Task: estimate the PBEsol result for ordered ZnGe0.5Si0.5N2 (I-42m) (-3% uniaxial strain along [001]).
Answer: lowest optical phonon at the zone centre (negative if imaginary) 184.8 cm⁻¹

Task: estimate the r2SCAN result for CaTi2O5 (C2).
Answer: lowest optical phonon at the zone centre (negative if imaginary) -81.68 cm⁻¹